Computed values

Calculations on TiZrC2 (C2/m) (without spin polarization) with r²SCAN yield a mass density of 5.80 g/cm³, an atomisation energy per atom of 7.31 eV per atom and a density of states at the Fermi energy of 0.132 per eV per atom.

Calculations on MgAg2SiTe4 (I-42m) with r²SCAN yield a mass density of 5.16 g/cm³, a decomposition energy ΔEd (compound minus competing phases) of 18 meV per atom and an atomisation energy per atom of 2.98 eV per atom.

Calculations on GeI3Br4 (Amm2) with r2SCAN+rVV10 yield a mass density of 4.11 g/cm³, an atomisation energy per atom of 2.17 eV per atom and a density of states at the Fermi energy of 0.06 per eV per atom.

Calculations on Y31RuAg32 (Im-3m) with r²SCAN yield a mass density of 6.96 g/cm³, a decomposition energy ΔEd (compound minus competing phases) of 28 meV per atom, an atomisation energy per atom of 3.83 eV per atom and a density of states at the Fermi energy of 0.62 per eV per atom.

Calculations on gallium vanadate (I-4) with r²SCAN yield a mass density of 2.64 g/cm³, a decomposition energy ΔEd (compound minus competing phases) of 40 meV per atom and an atomisation energy per atom of 5.41 eV per atom.

Calculations on Al2Mn (Immm) with r²SCAN yield a mass density of 4.33 g/cm³, a decomposition energy ΔEd (compound minus competing phases) of 39 meV per atom, an atomisation energy per atom of 3.70 eV per atom and a density of states at the Fermi energy of 0.49 per eV per atom.

With optB86b-vdW, we obtain for GaZnAsS (R3m) a mass density of 4.67 g/cm³ and a decomposition energy ΔEd (compound minus competing phases) of 33 meV per atom.

When ZnAg2SiS4 (Pc) is measured, the density is 4.366 g/cm³ (monoclinic, calculated from X-ray cell). Calculations on wurtz-kesterite ZnAg2SiS4 with r²SCAN yield a mass density of 4.36 g/cm³, a decomposition energy ΔEd (compound minus competing phases) of -15 meV per atom and an atomisation energy per atom of 3.58 eV per atom.

Calculations on BaAl2Ti2O8 (P-3) with r²SCAN yield a mass density of 3.24 g/cm³, a decomposition energy ΔEd (compound minus competing phases) of 59 meV per atom and an atomisation energy per atom of 6.48 eV per atom.

Calculations on ThCuSe (P4/nmm) with r²SCAN yield a mass density of 9.05 g/cm³, a decomposition energy ΔEd (compound minus competing phases) of 248 meV per atom, an atomisation energy per atom of 5.05 eV per atom and a density of states at the Fermi energy of 0.69 per eV per atom.

With r²SCAN, we obtain for AuMg2 (Pnma) a mass density of 7.20 g/cm³, a decomposition energy ΔEd (compound minus competing phases) of -10 meV per atom, an atomisation energy per atom of 2.79 eV per atom and a density of states at the Fermi energy of 0.34 per eV per atom.

Calculations on NiK4O4 (P4_2/nmc) with r²SCAN yield a mass density of 2.93 g/cm³, a decomposition energy ΔEd (compound minus competing phases) of 32 meV per atom and an atomisation energy per atom of 3.44 eV per atom.

Calculations on Ga3Au3Ca (P2_1/m) with r²SCAN yield a mass density of 10.35 g/cm³, a decomposition energy ΔEd (compound minus competing phases) of 38 meV per atom, an atomisation energy per atom of 3.44 eV per atom and a density of states at the Fermi energy of 0.36 per eV per atom.

With HSE, we obtain for Cr8Sc7LaTe8O48 (P-1) a mass density of 5.38 g/cm³ and a decomposition energy ΔEd (compound minus competing phases) of 33 meV per atom.

With r²SCAN, we obtain for V8Ga (C2/m) a mass density of 6.46 g/cm³, a decomposition energy ΔEd (compound minus competing phases) of 40 meV per atom, an atomisation energy per atom of 4.56 eV per atom and a density of states at the Fermi energy of 1.01 per eV per atom.

Calculations on BiAcSe (I4/mmm) with r2SCAN+rVV10 yield a mass density of 9.02 g/cm³, a decomposition energy ΔEd (compound minus competing phases) of -85 meV per atom, an atomisation energy per atom of 4.72 eV per atom and a density of states at the Fermi energy of 0.08 per eV per atom.

With r²SCAN, we obtain for BaCu2S2 (I4/mmm) a mass density of 5.71 g/cm³, a decomposition energy ΔEd (compound minus competing phases) of 12 meV per atom and an atomisation energy per atom of 4.26 eV per atom.

When ZrTlF5 (P21/c) is measured, the density is 6.12 g/cm³ (single crystal). Calculations on ZrTlF5 (P2_1/c) with r²SCAN yield a mass density of 6.18 g/cm³, a decomposition energy ΔEd (compound minus competing phases) of -18 meV per atom and an atomisation energy per atom of 5.21 eV per atom.

As measured, Pd3Na2O4 (Immm) has a density of 6.5 g/cm³ (orthorhombic, X-ray density, X-ray diffraction). Calculations on Pd3Na2O4 (Immm) with r2SCAN+rVV10 yield a mass density of 6.59 g/cm³, a decomposition energy ΔEd (compound minus competing phases) of 3 meV per atom and an atomisation energy per atom of 4.02 eV per atom.

Measurements on AuAg3Te2 (I4132) find a density of 9.1 g/cm³ (petzite). Calculations on petzite (AuAg3Te2) with r²SCAN yield a mass density of 9.00 g/cm³, a decomposition energy ΔEd (compound minus competing phases) of 0 meV per atom and an atomisation energy per atom of 2.86 eV per atom.

With r²SCAN, we obtain for NbIrGe (Pnma) a mass density of 12.70 g/cm³, a decomposition energy ΔEd (compound minus competing phases) of 141 meV per atom, an atomisation energy per atom of 6.38 eV per atom and a density of states at the Fermi energy of 0.20 per eV per atom.

With r²SCAN, we obtain for MnZnTeO6 (P-31c) a mass density of 5.93 g/cm³, a decomposition energy ΔEd (compound minus competing phases) of -10 meV per atom and an atomisation energy per atom of 4.18 eV per atom.

Calculations on Nb3Si2 (P4/mbm) with r2SCAN+rVV10 yield a mass density of 7.05 g/cm³, a decomposition energy ΔEd (compound minus competing phases) of 16 meV per atom, an atomisation energy per atom of 6.71 eV per atom and a density of states at the Fermi energy of 0.66 per eV per atom.

Calculations on Ti6C5 (C2/m) with r²SCAN yield a mass density of 4.72 g/cm³, an atomisation energy per atom of 7.00 eV per atom and a density of states at the Fermi energy of 0.268 per eV per atom.